DFT results

According to r²SCAN ΔSCF, an O atom (neighbours Ga at 1.81 Å (which has 4 O), Zn at 1.86 Å (3 O), Ga at 1.99 Å (3 O); 2.67 Å from the defect) at an O vacancy holding two H (charge 0; as two H on metals; the missing O was bonded to 1 Ga and 2 Zn; nearest metals Ga at 1.8 Å, Zn at 2.0 Å, Zn at 2.8 Å, In at 2.9 Å and Ga at 3.7 Å) in low-density amorphous InGaZnO4 (4.75 g/cm³) (remark: not checked against measurements; a learned potential made the glass) has an O 1s core-level shift (CLS) from the mean O binding energy in the pristine film of 0.62 eV.
At the LAK ΔSCF on r²SCAN geometries level, an O atom (neighbours Ga at 1.78 Å (which has 4 O), Ga at 1.85 Å (4 O), In at 2.16 Å (6 O); 2.92 Å from the defect) at an O vacancy (charge +2; the missing O was bonded to 1 In and 2 Ga; nearest metals Ga at 2.6 Å, In at 2.7 Å, Ga at 2.8 Å, Zn at 3.3 Å and Ga at 3.3 Å) in amorphous In-Ga-Zn-O (In:Ga:Zn = 2:1:2) (remark: not checked against measurements; a learned potential made the glass; without the cell's charged background, about 0.2 eV higher per unit of positive charge) shows an O 1s core-level shift (CLS) from the mean O binding energy in the pristine film of 0.42 eV.
At the HSE06 ΔSCF on r²SCAN geometries level, an O atom (of a hydroxyl; neighbours Zn at 1.99 Å (which has 4 O), In at 2.13 Å (5 O), Zn at 2.41 Å (5 O); H at 1.000 Å; 1.0 Å from the defect) at interstitial H (charge +1; as a hydroxyl; nearest metals Zn at 2.4 Å, Zn at 2.4 Å, In at 2.6 Å, Zn at 2.8 Å and Zn at 2.9 Å) in amorphous In-Ga-Zn oxide (In:Ga:Zn = 3:1:1) (remark: a learned potential made the glass; without the cell's charged background, about 0.2 eV higher per unit of positive charge) shows an O 1s core-level shift (CLS) from the mean O binding energy in the pristine film of 1.37 eV.
According to r²SCAN ΔSCF, an O atom (neighbours Ga at 1.92 Å (which has 4 O), In at 2.17 Å (5 O), In at 2.22 Å (6 O), In at 2.47 Å (6 O)) in amorphous In-Ga-Zn-O (In:Ga:Zn = 1:3:2) (defect-free, quenched sample 1) (remark: not checked against measurements; a learned potential made the glass) has an O 1s core-level shift (CLS) from the mean O binding energy in the pristine film of -0.03 eV.